First-principles data

## Ag3 Ba1 K1 S3 (P6̄c2)
r2SCAN+rVV10 results
cell volume per atom: 26.1 A^3/atom